Computed values

Within the Wannier-Mott model (on r2SCAN's masses and permittivity), SbTeI in C2/m is found to have a Wannier-Mott exciton radius of 26.8 Å and an excitonic binding energy EB from the Mott–Wannier model of 0.026 eV.
HgZn3O4 in P21 was studied in the Wannier-Mott model (on r2SCAN's masses and permittivity), where its Wannier-Mott exciton radius equals 13.8 Å and its excitonic binding energy EB from the Mott–Wannier model equals 0.099 eV.